Simulation summary

Crystal & Symmetry & System & Theory & Remark & Result \\
\hline
wurtzite AlN & P63mc & Ga on Al's site next to Y on Al's site, charge +1, spin 1/2, about C1 symmetry, nucleus: Al with 4 N at 1.85 to 1.91 Å, 1.91 Å from the atom with the most spin & PBEsol on HSE06 geometries & - & quadrupole coupling constant C_Q(²⁷Al) 6.07 MHz; spin density integrated over the atom's Voronoi cell -0.001 electrons \\
Ruddlesden-Popper Sr4Ti3O10 with 2 K for Sr and 2 Ta for Ti in 2 formula units & - & lowest arrangement found, stress-free, space group C2, the ideal Ruddlesden-Popper cell's axes a ≤ b & PBEsol on r2SCAN+rVV10 geometries & not checked against measurements; the Ruddlesden-Popper cell can't hold tilts that may lower it & average Born effective charge of Ti along the a axis 6.76 e; average Z*_bb(Ti) 6.76 e; average c-axis Born charge of titanium 5.37 e; average Born effective charge of Ta along the a axis 7.79 e; average Z*_bb(Ta) 7.80 e; average c-axis Born charge of tantalum 6.30 e \\
bare β-Si3N4(0001) & - & surface Si atom (bonded to 3 N, and to C of the adsorbate; 0.3 Å below the adsorbate-free surface's top heavy atom) beside reacted hexafluoroacetylacetone (enol) (split into C5HF6O2 (on N and Si) and H (on N)), coverage 0.67 per nm² & PBEsol ΔSCF on r2SCAN+rVV10 geometries & its lab check passed, but had no case like this; the surface is metastable, as it has a lower form; other products may be lower & BE(Si 2p3/2) relative to E_vac of the surface prior to adsorption (single-line experimental calibration) 107.06 eV; Si 2p3/2 binding energy shift relative to the substrate peak 0.34 eV \\
monoclinic ZrO2 & P21/c & Mo on Zr's site, charge +1, spin 1/2, about C1 symmetry, nucleus: Zr with 7 O at 2.05 to 2.27 Å, 3.43 Å from the atom with the most spin & PBEsol on HSE06 geometries & not checked against measurements & quadrupolar coupling constant of ⁹¹Zr -26.3 MHz \\
non-crystalline Ga-Zn oxide of metal composition Ga:Zn = 5:1 & - & H atom (neighbours Ga at 1.63 Å (which has 4 O), Ga at 1.81 Å (4 O); nearest O at 2.31 and 2.47 Å) at an O vacancy with one H 2.1 Å away (charge -1; as H on metal; the missing O was bonded to 3 Ga; the metals nearest to the vacant site are Ga at 1.5 Å, Ga at 1.7 Å, Ga at 2.5 Å, Ga at 3.5 Å and Zn at 3.5 Å) & LAK on r2SCAN geometries & such values missed their lab check, which had only other elements; a learned potential made the glass; metals trap two of the electrons & ²H quadrupole coupling constant C_Q 0.075 MHz; asymmetry parameter η of the electric field gradient tensor 0.34 \\
4H-SiC & - & defect pair of a C-on-Si antisite defect and Cl at the C position, 4H polytype, charge +3, on the Si site with 4 C at 1.88 to 1.89 Å and the C site with 4 Si at 1.88 to 1.90 Å, atom: C with 3 C at 1.52 to 1.53 Å, part of the defect & r2SCAN ΔSCF & such values missed their lab check & initial-state C 1s binding-energy shift with respect to the C site average in the pristine crystal 5.07 eV \\
hexagonal GaN & - & defect pair of Fe at the Ga position and Li at the Ga position, charge -2, spin 5/2, about Cs symmetry, nucleus: Ga with 4 N at 1.93 to 1.96 Å, 3.18 Å from the atom with the most spin, mean of 2 alike & HSE & the isotropic part lacks core polarization & principal value of A(⁶⁹Ga) closest to zero 5.28 MHz; intermediate-magnitude principal value of the ⁶⁹Ga hyperfine tensor 6.12 MHz; largest-magnitude principal value of the ⁶⁹Ga hyperfine tensor 8.08 MHz \\
amorphous phase of Zr2Al2O7 & - & reaction Al-O + H2 → Al-H + H-O of one molecule with one Al-O bond, min. found across such bonds & r2SCAN on r2SCAN+rVV10 geometries & barely checked against measurements; a learned potential made the glass; probably about 0.2 eV too low, to judge by coupled cluster on molecules; the search is unsure in glasses with a metal & transition-state energy relative to the gas-phase molecule and pristine glass 1.38 eV \\